First-principles data

WNi5Rh6 (C2/m) was studied in DFT (r2SCAN), where its states at the Fermi level equals 1.08 per eV per atom.
Ca3Ni6GaB2 (R-3m) was studied in DFT (r2SCAN), where its states at the Fermi level equals 0.50 per eV per atom.
YB2C (Pbam) was studied in DFT (r2SCAN), where its states at the Fermi level equals 0.20 per eV per atom.
V2Mo3Al (C2/m) was studied in DFT (r2SCAN), where its states at the Fermi level equals 0.72 per eV per atom.
Within DFT (r2SCAN), tetragonal Al5 Sc4 Sr1 (P4/mmm) is found to have a states at the Fermi level of 0.42 per eV per atom.
tetragonal Hf1 Mg1 Pt2 (P4/mmm) was studied in DFT (r2SCAN), where its states at the Fermi level equals 0.45 per eV per atom.
cubic Al1 Co1 Pd1 Sc1 (F-43m) was studied in DFT (r2SCAN), where its states at the Fermi level equals 0.34 per eV per atom.
Within DFT (r2SCAN), triclinic B3 C4 Tm4 (P-1) is found to have a states at the Fermi level of 0.15 per eV per atom.
hexagonal Ga2 Ru1 Sc6 (P-62m) was studied in DFT (r2SCAN), where its states at the Fermi level equals 0.69 per eV per atom.
hexagonal Ru1 Sb2 Ti6 (P-62m) was studied in DFT (r2SCAN), where its states at the Fermi level equals 0.81 per eV per atom.
Within DFT (r2SCAN), monoclinic Ge1 In1 Pd6 Sr2 (C2/m) is found to have a states at the Fermi level of 0.31 per eV per atom.
hexagonal Ba2 Pt3 Zn6 (P-62m) was studied in DFT (r2SCAN), where its states at the Fermi level equals 0.38 per eV per atom.
Within DFT (r2SCAN), hexagonal Ba3 In3 Pd1 Sn2 (P-62m) is found to have a states at the Fermi level of 0.57 per eV per atom.
orthorhombic B3 Ir1 W3 (Cmcm) was studied in DFT (r2SCAN), where its states at the Fermi level equals 0.47 per eV per atom.
Within DFT (r2SCAN), CaCu5-type YFe5 (P6/mmm) is found to have a states at the Fermi level of 0.81 per eV per atom.
tetragonal Fe2 La1 P2 (I4/mmm) was studied in DFT (r2SCAN), where its states at the Fermi level equals 0.43 per eV per atom.
Within DFT (r2SCAN), tetragonal Ba2 Ca1 Ga3 Sn4 (P-4m2) is found to have a states at the Fermi level of 0.47 per eV per atom.
Within DFT (r2SCAN), monoclinic Mn1 Nb1 Ti3 (C2/m) is found to have a states at the Fermi level of 1.00 per eV per atom.
orthorhombic Al1 Ba1 Si1 (Pnma) was studied in DFT (r2SCAN), where its states at the Fermi level equals 0.26 per eV per atom.
Y3Ir2PdIn2Sn (Amm2) was studied in DFT (r2SCAN), where its states at the Fermi level equals 0.70 per eV per atom.
orthorhombic Fe1 La1 Si1 (Pnma) was studied in DFT (r2SCAN), where its states at the Fermi level equals 0.53 per eV per atom.
tetragonal Ba2 Ir1 Pd3 Sn4 (P-4m2) was studied in DFT (r2SCAN), where its states at the Fermi level equals 0.53 per eV per atom.
Within r2SCAN+rVV10, hexagonal Bi1 La3 Ru1 (P63/mmc) is found to have a states at the Fermi level of 0.85 per eV per atom.
Within DFT (r2SCAN), trigonal Au2 Ga2 Sc1 Sr1 (P-3m1) is found to have a states at the Fermi level of 0.43 per eV per atom.